DFT results

CrPo₂ [Pnnm, No. 58] / r2SCAN+rVV10 / mean atomic volume: 28.9 Å3/atom
CdAt [P-3m1, No. 164] / r2SCAN+rVV10 shifted to the HSE06 gap / ordinary index n_o at 589 nm (E ⊥ c): 2.73 / refractive index at 589 nm for light polarized along c: 3.13